Simulation summary

With r2SCAN+rVV10//rev-vdW-DF2, we obtain for atomic Cl adsorbed on Al/Rh-terminated RhAl(110) precovered with 5.9 Cl per nm² (in-plane cell area 1.01 nm²) (remark: the same calculation in rev-vdW-DF2 missed its lab check on clean surfaces) an adsorption energy (negative if bound) of -2.99 eV and a change in adsorption energy from the clean surface (positive if weaker) of 0.70 eV. Calculations on the surface step SiH3N(CH3)2(ads) → N(CH3)2(ads) + SiH3(ads) on Co/Si-terminated CoSi(100) with a preadsorbed PF3 coverage of 4.3 nm⁻² (in-plane cell area 1.17 nm²) with harmonic transition-state theory on rev-vdW-DF2 (remark: this method missed its lab check on clean surfaces' barriers; only an estimate, as no saddle converged; may be too fast, as any rise to the separated fragments isn't counted) yield a log10 of the reaction probability per collision from the gas (300 °C, if the layer doesn't block it) of -14.5. With HSE06, we obtain for interstitial oxygen close to the interface between HfO2 and GaN(0001) (4.4 Å from interface 2 into the amorphous HfO2, N-polar (000-1) GaN/HfO2, 3 Hf + 1 O neighbours in charge state 0, 4 Hf in charge state -2) (remark: one site in one model) a net spin moment (charge state -2) of 0.00 μB, a length of the O atom's shortest bond, to Hf (charge state -2) of 2.050 Å and an intrinsic atomic orbital (IAO) charge of the O atom (charge state -2) of -0.74 e. Calculations on the gas-phase reaction between SiH2I2 and SiHCl yielding the insertion product SiH2ISiHClI with ωB97M-V//ωB97X-D3(BJ) yield a reaction enthalpy at 298 K of -184.3 kJ/mol, a Gibbs energy of reaction at 100 °C and 1 bar of -124.0 kJ/mol, a Gibbs energy of reaction at 200 °C and 1 bar of -107.1 kJ/mol, a Gibbs energy of reaction at 300 °C and 1 bar of -90.3 kJ/mol and a Gibbs energy of reaction at 400 °C and 1 bar of -73.6 kJ/mol. Calculations on the elementary step CH3CH2I* → C2H5* + I* on EtCp-covered Ir(111) (1.9 EtCp nm⁻²) (in-plane cell area 1.61 nm²) with r2SCAN+rVV10//rev-vdW-DF2 (remark: the same calculation in rev-vdW-DF2 missed its lab check on clean surfaces' barriers; the clean surface's cell may differ in width; further bonds break past the saddle) yield an energy of the transition state less that on the clean surface, both relative to the gas of 0.44 eV. Calculations on a B interstitial in hexagonal zirconium (P63/mmc, hexagonal) (lowest-energy site, B coordinated by 6 Zr) with r2SCAN yield a Bader charge of B of -2.15 e and a Bader volume of B of 15.9 Å³. Calculations on C on Si's site next to a vacancy of Si in 3C-SiC (F-43m) (3C polytype, charge -1, spin 3/2, about Cs symmetry, nucleus: C with 4 C at 1.57 to 1.67 Å, part of the defect, 1.57 Å from the atom with the most spin) with r2SCAN on HSE06 geometries yield a net spin on the atom (in its Voronoi cell) of -0.013 electrons. With binary-encounter-Bethe (BEB) theory on Hartree-Fock orbitals with an ωB97M-V threshold, we obtain for gaseous CoCp(NMe3) (name: (cyclopentadienyl)(trimethylamine)cobalt) (remark: not checked against measurements) an electron-impact ionization rate coefficient (Maxwellian electrons, kT = 2 eV) of 1.7e-15 m³/s, an electron-impact ionization rate coefficient (Maxwellian electrons, kT = 3 eV) of 8.1e-15 m³/s, an electron-impact ionization rate coefficient (Maxwellian electrons, kT = 5 eV) of 3.8e-14 m³/s and an electron-impact ionization rate coefficient (Maxwellian electrons, kT = 10 eV) of 1.7e-13 m³/s. With r2SCAN on HSE06 geometries, we obtain for La on Zr's site next to N on O's site in ZrSiO4 (I41/amd) (charge 0, spin 1, about Cs symmetry) (remark: such values missed their lab check; the ground state is unsure; not corrected for spin contamination) a zero-field splitting D (spin-spin part only) of 44295 MHz and a size of the zero-field splitting E (spin-spin part only) of 403 MHz. Calculations on an ordered alloy with silicon at a site fraction x = 1/8 on the phosphorus sublattice of indium phosphide (F-43m, cubic) (neutral In8P7Si supercell, space group F-43m, (111)[11-2] shear, all other stress components relaxed) with r2SCAN yield a strain normal to the plane (at 42% shear strain) of -2.8 %. Calculations on O on N's site next to a vacancy of B in BN (F-43m) (charge 0, spin 1, about C3v symmetry, nucleus: N with 3 B at 1.51 to 1.52 Å, with the most spin, mean of 3 alike) with r2SCAN on HSE06 geometries yield a quadrupole coupling eQVzz/h of ¹⁴N of 1.45 MHz and a net spin on the atom (in its Voronoi cell) of 0.522 electrons. With HSE06 on r2SCAN geometries, we obtain for an In atom (neighbours O at 2.13, 2.13, 2.18, 2.21 and 2.23 Å; H at 1.86 Å; nearest metal Ga at 3.13 Å; 1.86 Å from the defect) at an O vacancy with one H 4.1 Å away (charge -1; as H on metal; the missing O was bonded to 3 In and 1 Ga; the metals nearest to the vacant site are In at 1.6 Å, In at 1.7 Å, In at 2.5 Å, In at 3.3 Å and In at 3.4 Å) in amorphous In-Ga-Zn oxide (In:Ga:Zn = 4:1:1) (remark: such values missed their lab check, which had only other elements; a learned potential made the glass; it may ionize in a larger cell; metals trap two of the electrons, and in HSE06 such forms are almost never as stable as charge +1; the sign means little, as η is near 1) a quadrupole coupling C_Q of ¹¹⁵In of -117 MHz and a field-gradient asymmetry η of 0.96.